Computed values

* Li2Si3O7 (lithium trisilicate) (Pbcm): r²SCAN+rVV10 rigidity modulus 45 GPa, tensile modulus 114 GPa
* ordered MoSe0.5S1.5 (P3m1): G0W0 with the Bethe-Salpeter equation (from r²SCAN) G0W0-BSE energy of the first direct exciton 1.47 eV, calculated excitonic binding energy entering the optical bandgap 0.08 eV
* Zn3V3N (Fd-3m): HSE06 calculated band gap 0.0 eV
* V2CaO5 (Pmmn): HSE06 V/N 13 Å³/atom
* CoFeGe4 (I422): r²SCAN largest atomic magnetic moment 2.04 Bohr magnetons, saturation magnetic polarisation Js 0.35 T, absolute spin polarisation at the Fermi level 17 %
* Ni2NbB2 (Pmmn), (101) face: r²SCAN surface energy per unit area 2.6 J/m^2
* TaCa2N3 (C2/c): HSE06 calculated band gap 3.6 eV
* GaMg31Ge16 (I-43m): B3LYP calculated band gap 0.0 eV